Within HSE06 hybrid DFT, the (110) surface of Rh2AgSi (P4/mmm) (6.1 Å film) is found to have a calculated band gap Eg of 0.00 eV. Within HSE06 hybrid DFT, monoclinic Ag4Al3(010) surface (Cm) (7.4 Å thick) is found to have a calculated band gap Eg of 0.00 eV. monoclinic La3PtCu(010) surface (C2/m) (8.1 Å thick) was studied in r2SCAN+D3(BJ)-ATM, where its calculated band gap Eg equals 0.00 eV. Within DFT-LDA, Fe3PtNi2 (Cmmm) is found to have a calculated band gap Eg of 0.00 eV. Within HSE06 hybrid DFT, monoclinic CoSeBr (C2/m) is found to have a calculated band gap Eg of 1.83 eV. monoclinic InGa2AsSb2(010) surface (Cm) (4.3 Å thick) was studied in HSE06 hybrid DFT, where its calculated band gap Eg equals 1.78 eV. Within HSE06 hybrid DFT, tetragonal Ti2WAl(110) surface (P4/mmm) (11.4 Å thick) is found to have a calculated band gap Eg of 0.00 eV. Within HSEsol, tetragonal Sc4PdIn3 (P4/mmm) is found to have a calculated band gap Eg of 0.00 eV. A sheet of Bi2SSeI2 (Pm) (2 layers) was studied in HSE06+D3, where its calculated band gap Eg equals 2.10 eV. orthorhombic Zn2HgS3 (Cmc21) was studied in DFT (PBEsol), where its calculated band gap Eg equals 1.07 eV. Cd4O2TeSe (I-4) was studied in HSEsol, where its calculated band gap Eg equals 0.65 eV. A 2D form of monoclinic AgP2VS6 (P2/c) (1 layer thick) was studied in HSE06+D3(BJ) (remark: not the ground state), where its calculated band gap Eg equals 1.64 eV. Within r2SCAN+D3(BJ)-ATM+SOC, tetragonal In2GeTe (I-42d) (remark: doubtful: the gap is so narrow that the bands may be crossed or inverted) is found to have a calculated band gap Eg of 0.08 eV. Within DFT-LDA, Mg2CdZnO4 (Cm) is found to have a calculated band gap Eg of 1.21 eV. The (11-20) surface of Ti4GeC2Bi (P-6m2) (7.9 Å film) was studied in HSE06 hybrid DFT, where its calculated band gap Eg equals 0.00 eV. MgRhSb (F-43m) was studied in HSE06 hybrid DFT, where its calculated band gap Eg equals 0.00 eV. Within TPSS, orthorhombic Sr2Pd2SiGe5 (Amm2) is found to have a calculated band gap Eg of 0.00 eV. Within rev-vdW-DF2, a 2D form of monoclinic W2S3Se (P21/m) (1 layer thick) is found to have a calculated band gap Eg of 1.79 eV. orthorhombic Zr4Cr2Ti5Mn (Amm2) was studied in HISS, where its calculated band gap Eg equals 0.00 eV. The (100) surface of GeSi3 (Pmmn) (7.8 Å film, hydrogen-capped) was studied in HISS, where its calculated band gap Eg equals 2.16 eV. tetragonal Li2YLuPt2Ge2 (P-4m2) was studied in HSE06 hybrid DFT, where its calculated band gap Eg equals 1.00 eV. orthorhombic YbPdZn(001) surface (Pnma) (11.7 Å thick) was studied in r2SCAN meta-GGA, where its calculated band gap Eg equals 0.00 eV. The (111) surface of TbTl3 (Pm-3m) (5.4 Å film) was studied in DFT-LDA (remark: not the ground state), where its calculated band gap Eg equals 0.00 eV. monoclinic RhNbSe2Te2 (Pm) was studied in r2SCAN+rVV10, where its calculated band gap Eg equals 0.00 eV. Within HSE06 hybrid DFT, tetragonal BaAuZn2Si(100) surface (I4mm) (6.6 Å thick) is found to have a calculated band gap Eg of 0.00 eV. Within DFT (PBEsol), a slab model of the (010) surface of PdZn5 (around 12 Å in thickness) is found to have a calculated band gap Eg of 0.00 eV. Within r2SCAN meta-GGA, tetragonal Hf4RuRh3(100) surface (I4/mmm) (9.0 Å thick) is found to have a calculated band gap Eg of 0.00 eV. Within HSE06 hybrid DFT, the (10-11) surface of corundum-type V2O3 (R-3c) (7.9 Å film) (remark: doubtful) is found to have a calculated band gap Eg of 0.51 eV. As measured, bulk V2O3 (monoclinic, C2/c) has an optical gap of 0.66 eV (low-temperature insulating phase). A slab model of the (001) surface of Pd2AuCu2 (t_film ≈ 9 Å, surface ∥ parent {110}_tet, Zn replacing the outermost Pd) was studied in HSEsol, where its calculated band gap Eg equals 0.00 eV. MgMnTe2 (P-4m2) was studied in CAM-B3LYP (remark: not the ground state), where its calculated band gap Eg equals 4.78 eV. Within DFT (PBEsol), orthorhombic Fe4PtNi(110) surface (Pmmm) (6.2 Å thick) is found to have a calculated band gap Eg of 0.00 eV. orthorhombic silicon(IV) sulfide(010) surface (Pna21) (11.6 Å thick) was studied in DFT-LDA, where its calculated band gap Eg equals 2.64 eV.